Computed values

harmonic transition-state theory on optB88-vdW//rev-vdW-DF2 predicts that the reaction AlH(CH3)F* → Al(CH3)F* + H* on Al/Ir-terminated IrAl(110) (remark: the same calculation in rev-vdW-DF2 missed its lab check on barriers; a bond is so stretched that an adsorbate may be little more than its pieces; no saddle was found on the path) has a log10 of the forward rate coefficient in s⁻¹ at 200 °C of 11.3, a log10 of the forward rate coefficient in s⁻¹ at 300 °C of 11.8 and a log10 of the forward rate coefficient in s⁻¹ at 400 °C of 12.1.

harmonic transition-state theory on RPBE//rev-vdW-DF2 gives CH<sub>3</sub>C(CH<sub>3</sub>)NH* → CH<sub>3</sub>C(CH<sub>3</sub>)N* + H* on the Al-terminated Al<sub>3</sub>Ta(110) surface (remark: a structure isn't fully relaxed; the program warned about an electronic state) a log10 of the forward rate coefficient in s⁻¹ at 200 °C of 1.7, a log10 of the forward rate coefficient in s⁻¹ at 300 °C of 3.7, a log10 of the forward rate coefficient in s⁻¹ at 400 °C of 5.1 and a log10 γ at 300 °C, γ = reaction probability per gas-surface collision of -8.0.

harmonic transition-state theory on r²SCAN+rVV10//rev-vdW-DF2 gives the Langmuir–Hinshelwood reaction between H<sub>2</sub>O* and Br* giving HBr* and OH* on Mo/N-terminated beta-Mo<sub>2</sub>N(001) (remark: the same calculation in rev-vdW-DF2 missed its lab check on barriers; only an estimate, as no saddle converged) a lg(k<sub>f</sub>/s⁻¹) at 200 °C, site-normalised, unit coverages of -4.1, a lg(k<sub>f</sub>/s⁻¹) at 300 °C, site-normalised, unit coverages of -1.1 and a lg(k<sub>f</sub>/s⁻¹) at 400 °C, site-normalised, unit coverages of 1.0.

harmonic transition-state theory on rev-vdW-DF2 predicts that SiHN(CH<sub>3</sub>)<sub>2</sub>* dissociation to SiN(CH<sub>3</sub>)<sub>2</sub>* + H* over Si-terminated TiSi(210) (lattice constants b < c < a) (remark: this method missed its lab check on barriers) has a log10 of the forward rate coefficient in s⁻¹ at 200 °C of 8.4, a log10 of the forward rate coefficient in s⁻¹ at 300 °C of 9.2, a log10 of the forward rate coefficient in s⁻¹ at 400 °C of 9.8 and a log₁₀(k_−1/s⁻¹), reverse step, per site with θ = 1 for each reacting adsorbate, T = 300 °C of 10.4.

harmonic transition-state theory on r²SCAN+rVV10//rev-vdW-DF2 gives BHCl<sub>2</sub>(ads) → BHCl(ads) + Cl(ads) on the Ni(111) surface (remark: the same calculation in rev-vdW-DF2 missed its lab check on barriers) a log10 of the forward rate coefficient in s⁻¹ at 200 °C of 11.8, a log10 of the forward rate coefficient in s⁻¹ at 300 °C of 12.0, a log10 of the forward rate coefficient in s⁻¹ at 400 °C of 12.1, a log₁₀(k_−1/s⁻¹), reverse step, per site with θ = 1 for each reacting adsorbate, T = 300 °C of 6.1 and a log10 γ at 300 °C, γ = reaction probability per gas-surface collision of 0.0.

harmonic transition-state theory on r²SCAN+rVV10//rev-vdW-DF2 gives the H-elimination step cyclo[CCHCH<sub>2</sub>CH(O)CHCH]* → cyclo[CCHCHCH(O)CHCH]* + H* on an Ru(10-15) slab (remark: the same calculation in rev-vdW-DF2 missed its lab check on barriers) a log10 of the forward rate coefficient in s⁻¹ at 200 °C of 8.2, a log10 of the forward rate coefficient in s⁻¹ at 300 °C of 9.1, a log10 of the forward rate coefficient in s⁻¹ at 400 °C of 9.7 and a log₁₀(k_−1/s⁻¹), reverse step, per site with θ = 1 for each reacting adsorbate, T = 300 °C of 2.9.

harmonic transition-state theory on r²SCAN+rVV10//rev-vdW-DF2 gives Mo(CH<sub>2</sub>CHCHCH<sub>2</sub>)(ads) → Mo(CH<sub>2</sub>CHCCH<sub>2</sub>)(ads) + H(ads) on the Mo(110) surface (remark: the same calculation in rev-vdW-DF2 missed its lab check on barriers) a log10 of the forward rate coefficient in s⁻¹ at 200 °C of 4.6, a log10 of the forward rate coefficient in s⁻¹ at 300 °C of 6.3 and a log10 of the forward rate coefficient in s⁻¹ at 400 °C of 7.4.

harmonic transition-state theory on rev-vdW-DF2 predicts that the surface step H<sub>2</sub>O* + I* ⟶ HI* + OH* on NiSi<sub>2</sub>(111) terminated by Si (remark: this method missed its lab check on barriers; a lower minimum lies just before the saddle; no saddle was found on the path) has a lg(k<sub>f</sub>/s⁻¹) at 200 °C, site-normalised, unit coverages of 12.0, a lg(k<sub>f</sub>/s⁻¹) at 300 °C, site-normalised, unit coverages of 12.2 and a lg(k<sub>f</sub>/s⁻¹) at 400 °C, site-normalised, unit coverages of 12.3.

harmonic transition-state theory on r²SCAN+rVV10//rev-vdW-DF2 predicts that I transfer from Al(CH<sub>3</sub>CH(CH<sub>2</sub>)CH<sub>3</sub>)3I* to the Al-terminated γ-TiAl(110) surface to give Al(CH<sub>3</sub>CH(CH<sub>2</sub>)CH<sub>3</sub>)3* and I* (remark: the same calculation in rev-vdW-DF2 missed its lab check on barriers; the slab's lower magnetic state isn't used) has a log10 of the forward rate coefficient in s⁻¹ at 200 °C of 9.4, a log10 of the forward rate coefficient in s⁻¹ at 300 °C of 10.0, a log10 of the forward rate coefficient in s⁻¹ at 400 °C of 10.5 and a log₁₀(k_−1/s⁻¹), reverse step, per site with θ = 1 for each reacting adsorbate, T = 300 °C of 10.0.

harmonic transition-state theory on RPBE//rev-vdW-DF2 gives the reaction SiBr2CH3* → CH3* + SiBr2* on Si-terminated Mo3Si(110) a log10 of the forward rate coefficient in s⁻¹ at 200 °C of 0.0, a log10 of the forward rate coefficient in s⁻¹ at 300 °C of 2.2, a log10 of the forward rate coefficient in s⁻¹ at 400 °C of 3.7 and a log₁₀(k_−1/s⁻¹), reverse step, per site with θ = 1 for each reacting adsorbate, T = 300 °C of 3.6.

harmonic transition-state theory on r²SCAN+rVV10//rev-vdW-DF2 predicts that the reaction Ta(NH)F* → Ta(HF)N* on N-terminated ε-TaN(10-11) (remark: the same calculation in rev-vdW-DF2 missed its lab check on barriers; no saddle, and the path may rise further) has a log10 of the forward rate coefficient in s⁻¹ at 200 °C of -20.1, a log10 of the forward rate coefficient in s⁻¹ at 300 °C of -14.1 and a log10 of the forward rate coefficient in s⁻¹ at 400 °C of -9.9.

harmonic transition-state theory on optB88-vdW//rev-vdW-DF2 predicts that the reaction SiI2OC(CH3)(CHC(CH3)(O))* → SiIOC(CH3)(CHC(CH3)(O))* + I* on Co/Si-terminated CoSi(100) (remark: the same calculation in rev-vdW-DF2 missed its lab check on barriers; an adsorbate has partly split; only an estimate, as no saddle converged) has a log10 of the forward rate coefficient in s⁻¹ at 200 °C of 11.2, a log10 of the forward rate coefficient in s⁻¹ at 300 °C of 11.4 and a log10 of the forward rate coefficient in s⁻¹ at 400 °C of 11.5.

harmonic transition-state theory on rev-vdW-DF2 gives the reaction SiOC(CH3)(CHC(CH3)(O))* → acac* + Si* on Si-terminated PtSi(011) (axes b < a < c) (acac: acetylacetonate) (remark: this method missed its lab check on barriers; the barrier may be too low, as DFT didn't follow the whole path; a much lower path may exist) a log10 of the forward rate coefficient in s⁻¹ at 200 °C of -0.1, a log10 of the forward rate coefficient in s⁻¹ at 300 °C of 2.4, a log10 of the forward rate coefficient in s⁻¹ at 400 °C of 4.1 and a log₁₀(k_−1/s⁻¹), reverse step, per site with θ = 1 for each reacting adsorbate, T = 300 °C of 4.2.

harmonic transition-state theory on optB88-vdW//rev-vdW-DF2 predicts that the reaction AlH3(N(CH3)3)* → AlH2(N(CH3)3)* + H* on Al-terminated θ-CuAl2(001) precovered with 8.2 Cl per nm² (surface cell area 1.46 nm²) (remark: the same calculation in rev-vdW-DF2 missed its lab check on clean surfaces' barriers; the surface itself rearranges; the saddle has no imaginary mode on a rigid slab; the layer rearranges into a higher form than its reference, and a lower one may exist; may be too fast, as any rise to the separated fragments isn't counted) has a log10 of the forward rate coefficient in s⁻¹ at 200 °C of 7.3, a log10 of the forward rate coefficient in s⁻¹ at 300 °C of 8.3 and a log10 of the forward rate coefficient in s⁻¹ at 400 °C of 9.1.

harmonic transition-state theory on rev-vdW-DF2 gives dissociation of adsorbed SiCl<sub>2</sub>F<sub>2</sub> into SiCl<sub>2</sub>F* and F* on Si-terminated t-WSi<sub>2</sub>(112) (tetragonal) (remark: this method missed its lab check on barriers) a log10 of the forward rate coefficient in s⁻¹ at 200 °C of 1.9, a log10 of the forward rate coefficient in s⁻¹ at 300 °C of 3.7, a log10 of the forward rate coefficient in s⁻¹ at 400 °C of 5.0, a log₁₀(k_−1/s⁻¹), reverse step, per site with θ = 1 for each reacting adsorbate, T = 300 °C of -6.5 and a log10 γ at 300 °C, γ = reaction probability per gas-surface collision of -9.8.

harmonic transition-state theory on r²SCAN+rVV10//rev-vdW-DF2 gives C<sub>2</sub>H<sub>2</sub>* → 2 CH* on Rh(111) (remark: the same calculation in rev-vdW-DF2 missed its lab check on barriers; the slab's lower magnetic state isn't used) a log10 of the forward rate coefficient in s⁻¹ at 200 °C of 6.3, a log10 of the forward rate coefficient in s⁻¹ at 300 °C of 7.4, a log10 of the forward rate coefficient in s⁻¹ at 400 °C of 8.2, a log₁₀(k_−1/s⁻¹), reverse step, per site with θ = 1 for each reacting adsorbate, T = 300 °C of 2.1 and a log10 γ at 300 °C, γ = reaction probability per gas-surface collision of 0.0.